Mn2Co3NiSi2 (P4_2/mcm)
functional: r2SCAN meta-GGA
formation energy: -0.5 eV/atom